At the DFT (r2SCAN) level, an In atom (neighbours O at 2.06, 2.13, 2.17, 2.19, 2.21 and 2.43 Å; nearest metal Ga at 3.02 Å; 4.19 Å from the defect) at an O vacancy (charge +1; the missing O was bonded to 1 Ga and 3 Zn; nearest metals Ga at 1.6 Å, Zn at 2.0 Å, Zn at 2.7 Å, Zn at 2.8 Å and Ga at 3.6 Å) in InGaZnO₄ in the amorphous phase (remark: a learned potential made the glass; this form is never the stable one in HSE06) shows a net s spin on the atom (in its PAW sphere) of 0.001 electrons, a net p spin on the atom (in its PAW sphere) of 0.000 electrons and a net d spin on the atom (in its PAW sphere) of 0.000 electrons.